Simulation summary

ordered KBr0.75Cl0.25 (space group Imm2) / GGA-PBEsol / polycrystalline longitudinal sound velocity: 2.791 km s⁻¹ / S-wave velocity of the polycrystalline material: 1.239 km s⁻¹ / Debye temperature from elastic constants: 119.6 K
Cu7Te (space group Fm-3m) / GFN1-xTB (tight binding) / polycrystalline longitudinal sound velocity: 3.679 km s⁻¹ / S-wave velocity of the polycrystalline material: 1.084 km s⁻¹ / Debye temperature from elastic constants: 150.6 K